HfTiAu2 [C2/m]
functional: DFT-PBEsol
enthalpy of mixing ΔH_mix from the Pmma end members TiAu and HfAu: -6.454 meV atom⁻¹
ν_VRH: 0.383
polycrystalline longitudinal sound velocity: 3.818 km s⁻¹
shear sound speed (polycrystalline): 1.660 km s⁻¹
Debye temperature from elastic constants: 214.0 K

Co₂ZrGe₂(100) [I4/mmm], 3.8 Å slab
functional: DFT (r2SCAN)
theoretical band gap: 0.00 eV

LaYRuPd [F4̄3m], cobalt substituting for ruthenium (Co_Ru), sublattice concentration 1/8
functional: r2SCAN+rVV10
D(E) averaged from about 0.4 eV below to about 0.4 eV above EF: 0.499 states/eV per atom

Ti2PSb [P63/mmc], Ge substituting for Sb, 1 in 8
functional: DFT (r2SCAN)
D(E) averaged from about 0.4 eV below to about 0.4 eV above EF: 0.493 states/eV per atom

Mn₃Co₅ [Pmm2]
functional: DFT-PBEsol
remark: doubtful
ν_VRH: 0.263
polycrystalline longitudinal sound velocity: 7.014 km s⁻¹
shear sound speed (polycrystalline): 3.981 km s⁻¹
Debye temperature from elastic constants: 608.2 K

ZrIrAs [P-6m2]
functional: rMS-RPBEl
theoretical band gap: 0.00 eV

MnFe₄PdNi₄ [P4mm], platinum substituting for iron (Pt_Fe) (site 2 of 4), 12.5% Pt substitution
functional: PBEsol+DMFT
maximum long-time d-shell magnetic moment in the paramagnetic phase: 3.451 Bohr magnetons
largest instantaneous d-shell moment m_inst: 3.627 Bohr magnetons

NbCuAl(100) [I4mm], 7.2 Å slab
functional: hybrid DFT (HSE06)
remark: doubtful: it includes the strain energy of another functional's geometry
γ_surf: 2.35 J/m^2